Calculated properties

crystal & system & functional & remark & result \\
\hline
rhombohedral MgTiO$_{3}$(01$\bar{1}$2)/monoclinic ScAl$_{3}$N$_{4}$(010) [wurtzite (11-20)] stack & - & r2SCAN+rVV10 with HSE06 band edges & - & valence band offset ΔE$_{v}$ (positive if lower in ScAl$_{3}$N$_{4}$) -1.50 eV; conduction band offset ΔE$_{c}$ (positive if lower in ScAl$_{3}$N$_{4}$) -1.28 eV \\
cubic HoTe(100)/cubic InP(110) stack & - & r2SCAN+rVV10 with HSE06 band edges & this method failed a lab check: a barrier's change between two metals on one substrate; 4f levels left out & electron barrier height 0.35 eV; hole barrier height 1.03 eV \\
Cu(111) coating on orthorhombic perovskite-structured LaScO$_{3}$(100) & - & r2SCAN+rVV10 with HSE06 band edges & - & electron barrier height 2.48 eV \\
fcc Ag(111)/orthorhombic K$_{2}$Se$_{3}$(110) stack & - & r2SCAN+rVV10 with HSE06 band edges & this method failed a lab check: a barrier's change between two metals on one substrate & electron barrier height 0.36 eV; hole barrier height 1.13 eV \\
film of tetragonal TiH$_{2}$(101) on tetragonal TmOI(001) & - & r2SCAN+rVV10 & this method failed a lab check: work of separation & work of separation W$_{sep}$ 0.31 J m⁻² \\
amorphous Ti$_{0.6}$Nb$_{0.4}$O$_{2.2}$–InGaAs$_{2}$ interface & - & dielectric-dependent PBE0 & a learned potential made the glass; this method failed its lab check & calculated E$_{g}$ of the dielectric 5.002 eV \\
interfacial antimony impurity on silicon lattice sites, ScSi(010) on Si(001) & 1.69×10¹⁴ per cm² & HSE & a lone dopant may differ; an idealized interface; the same calculation in r2SCAN failed its lab check & segregation energy E$_{seg}$ from the ScSi interior -0.44 eV; partition energy in ScSi relative to Si -0.80 eV \\
La in place of Si at the interface of SiO2 on Si(001), model with a dimer & 1.69×10¹⁴ per cm² & HSE & energies inside the insulator are largely the cost of charging the slab; a lone dopant may differ; an idealized interface; this method failed its lab check & E(Si site, interior of Si) − E(main interface site) 2.38 eV; energy change on moving the impurity from the main interface site to a substitutional site in the first silicon atomic layer 0.00 eV \\
SiC(110) [F$\bar{4}$3m]/rhombohedral ZnSnF$_{6}$(01$\bar{1}$2) stack & - & r2SCAN+rVV10 with HSE06 band edges & - & valence band offset ΔE$_{v}$ (positive if lower in ZnSnF$_{6}$) 5.01 eV; conduction band offset ΔE$_{c}$ (positive if lower in ZnSnF$_{6}$) 0.91 eV \\
tetragonal TiAl$_{3}$(101)/chalcopyrite CuInTe$_{2}$(110) stack & - & r2SCAN+rVV10 with HSE06 band edges & this method failed a lab check: a barrier's change between two metals on one substrate & electron barrier height 0.24 eV; hole barrier height 0.59 eV \\
AlB2-type YbSi$_{2}$(11$\bar{2}$0)/InSe(0001) [P$\bar{6}$m2] stack & - & r2SCAN+rVV10 with HSE06 band edges & this method failed a lab check: a barrier's change between two metals on one substrate & electron barrier height -0.31 eV; hole barrier height 1.41 eV \\
Sb substituting for As at the Pd(001)/GaAs(001) interface & 1.56×10¹⁴ per cm² & r²SCAN & an idealized interface; this method failed its lab check on Si and Ge & ΔE (substituting for As in bulk GaAs, relative to the main interface site) 0.25 eV; energy change on moving the impurity from the main interface site to the arsenic site in the eighth atomic layer of GaAs 0.25 eV; energy difference ΔE when replacing As in the fourth GaAs atomic layer, measured from the main interface site 0.22 eV; energy at the As site in the second atomic layer of GaAs relative to the main interface site 0.00 eV \\
Fm-3m Ag(110) on Cmcm Al2TiO5(010) & - & r2SCAN+rVV10 with HSE06 band edges & this method failed a lab check: a barrier's change between two metals on one substrate & electron barrier height 0.48 eV; hole barrier height 4.24 eV \\
NiAl(110) coating on HfO$_{2}$(100) (polar orthorhombic hafnia type) & - & r2SCAN+rVV10 & this method failed a lab check: a work of adhesion's change between two substrates & work of separation W$_{sep}$ 1.15 J m⁻²; W$_{ad}$ (capped at 2γ_metal) 1.15 J m⁻²; contact angle 115 deg \\
vertical ZrS$_{3}$/Cu$_{2}$WS$_{4}$ heterostructure of monolayers & - & r2SCAN+rVV10 & - & interlayer binding energy 13.25 meV/Å²; vertical distance between the layers 3.304 Å; dipole-induced potential step at the interface -0.034 eV \\
cubic ErSb(100)/cubic HfO$_{2}$(111) stack & - & r2SCAN+rVV10 with HSE06 band edges & this method failed a lab check: a barrier's change between two metals on one substrate; 4f levels left out & electron barrier height 1.19 eV; hole barrier height 4.24 eV \\